DFT results

WC run on LaFeCN (P4/nmm), (100) surface plane, 9.0-Å-thick slab finished: D(E) averaged from about 0.2 eV below to about 0.2 eV above EF = 0.472 states/eV per atom
DFT-r2SCAN run on In2GaP2As (P-3m1), (10-10) surface, 9.9 Å film finished: D(E) averaged from about 0.2 eV below to about 0.2 eV above EF = 0.194 states/eV per atom
DFT-HSE06 run on VPtB (Cmcm) finished: D(E) averaged from about 0.2 eV below to about 0.2 eV above EF = 0.479 states/eV per atom
DFT-PBEsol run on YAu2Ga2 (P4/nmm), (100) surface plane, 8.5-Å-thick slab (remark: doubtful: the cells may differ in a second way, such as a distortion that only some of them made, so their differences needn't come from the stated change) finished: D(E) averaged from about 0.2 eV below to about 0.2 eV above EF = 0.425 states/eV per atom
MS-PBEl run on Fe3Ir (Pmmn), (100) surface plane, 6.0-Å-thick slab (remark: doubtful) finished: D(E) averaged from about 0.2 eV below to about 0.2 eV above EF = 1.332 states/eV per atom
DFT-PBEsol run on SrAgCu2Sb2 (P-3m1), (10-10) surface plane, 11.4-Å-thick slab finished: D(E) averaged from about 0.2 eV below to about 0.2 eV above EF = 0.488 states/eV per atom
optB88-vdW run on Ti4NbGa3 (I4/mmm) finished: D(E) averaged from about 0.2 eV below to about 0.2 eV above EF = 0.491 states/eV per atom
DFT-PBEsol run on V2RhGa (I4/mmm), (100) surface plane, 8.2-Å-thick slab finished: D(E) averaged from about 0.2 eV below to about 0.2 eV above EF = 1.044 states/eV per atom
DFT-PBEsol run on MnFe2Ni3 (Amm2), (110) surface plane, 6.1-Å-thick slab finished: D(E) averaged from about 0.2 eV below to about 0.2 eV above EF = 1.121 states/eV per atom, DOS spin polarization near EF = -37.58 %, maximum local spin moment = 3.541 μ_B
DFT-r2SCAN run on Au3Ag (P-6m2), (11-20) surface plane, 4.3-Å-thick slab (remark: doubtful) finished: D(E) averaged from about 0.2 eV below to about 0.2 eV above EF = 0.234 states/eV per atom
AM05 run on Ru3Ga2Al (Cmmm), (100) surface, 6.3 Å film finished: D(E) averaged from about 0.2 eV below to about 0.2 eV above EF = 1.032 states/eV per atom
DFT-HSE06 run on TaWMo2 (Immm), (010) surface plane, 6.7-Å-thick slab finished: D(E) averaged from about 0.2 eV below to about 0.2 eV above EF = 0.774 states/eV per atom